## Pt2ZrS4Te2 (P3m1)
PET-OMat-S (machine-learned potential) results
remark: doubtful: it includes the strain energy of another functional's geometry
formation energy: -0.6 eV/atom